formula & space group & system & theory & remark & result \\
\hline
Zn$_{2}$WO$_{4}$ & C2/c & H interstitial (H$_{\mathrm{i}}$), under the most favorable growth conditions for the defect & r2SCAN with HSE06 band edges & - & formation energy with Fermi level at valence band top (charge +1) -0.07 eV; formation energy with Fermi level at valence band top (charge -1) 2.46 eV \\
diamond cubic silicon & - & Co–C complex (Co$_{\mathrm{i}}$–C$_{\mathrm{Si}}$) & hybrid DFT (HSE06) & - & net spin moment (charge +1) 2 μB; net spin moment (charge 0) 1 μB \\
BaW$_{2}$TeO$_{9}$ & P2$_{1}$ & O vacancy (V$_{\mathrm{O}}$), Wyck. 2a, frac. coords. 0.21 0.68 0.06 & DD-RSH-CAM & - & transition level above valence band (+2/+1) 3.92 eV; transition level below conduction band (+2/+1) 1.85 eV; transition level above valence band (+1/0) 4.42 eV; transition level below conduction band (+1/0) 1.35 eV; transition level above valence band (0/-1) 4.73 eV; transition level below conduction band (0/-1) 1.04 eV \\
Sc$_{2}$TeSe$_{2}$(0 1 1) slab & Immm & terminated by Se over Sc, from the bulk band edges & r2SCAN+rVV10 & - & ionization energy 5.54 eV \\
beta-molybdenum disilicide(10-10) slab & - & terminated by Mo over 2 Si, from the bulk band edges & DFT (r2SCAN) & - & electron affinity 3.33 eV \\
Ag$_{2}$MgSnS$_{4}$ & P-42m & Nd-on-Ag substitution & hybrid DFT (HSE06) & further charges may be stable; 4f levels left out & transition level above valence band (+2/0) 0.90 eV; transition level below conduction band (+2/0) 0.70 eV \\
Ba2Cu2ThS5 & C2/m & (001) surface, ending in half a plane of S over BaS & DFT (r2SCAN) & - & outer atoms move out from slab middle (S) -0.07 Å \\
SrVF$_{6}$(1 -1 0) slab & P-1 & terminated by F over F and F, from the bulk band edges & hybrid DFT (HSE06) & - & electron affinity 5.62 eV \\
LiSr$_{2}$NH$_{2}$(1 0 1) slab & Pnma & terminated by SrH over H, from the bulk band edges & DFT (r2SCAN) & - & electron affinity 0.95 eV \\
Sc$_{2}$RuSi$_{2}$(0 0 1) slab & C2/m & terminated by Sc over Si & DFT (r2SCAN) & - & surface energy 1.55 J/m2 \\
TaRu3 & Pm-3m & (100) surface, ending in TaRu over 2 Ru and, on the other side, ending in 2 Ru over TaRu & DFT (r2SCAN) & - & mean surface energy 3.07 J/m²; mean tensile surface stress averaged over directions 3.8 N/m \\
NaBa$_{4}$Sb$_{3}$O$_{12}$ & Im-3m & Na on the Sb site (Na$_{\mathrm{Sb}}$), under the most favorable growth conditions for the defect & r2SCAN with HSE06 band edges & - & formation energy with Fermi level in mid gap 4.00 eV \\
As2Se3 & P-1 & Al on As's site & hybrid DFT (HSE06) & further charges may be stable & transition level above valence band (0/-1) 1.19 eV; transition level below conduction band (0/-1) 0.71 eV; transition level above valence band (-1/-2) 1.61 eV; transition level below conduction band (-1/-2) 0.30 eV \\
chalcopyrite silver indium telluride & - & Sn on the In site (Sn$_{\mathrm{In}}$) & hybrid DFT (HSE06) & - & transition level above valence band (+1/0) 0.87 eV; transition level below conduction band (+1/0) 0.12 eV \\
rubidium lanthanum tungstate & C2/m & hole self-trapping & DFT (r2SCAN) & - & trapping energy 0.74 eV; level above valence band 1.94 eV; distortion energy 1.20 eV \\
Bi$_{4}$Ta$_{2}$O$_{11}$(0 1 0) slab & P-1 & terminated by BiO over O, from the bulk band edges & hybrid DFT (HSE06) & - & electron affinity 2.14 eV \\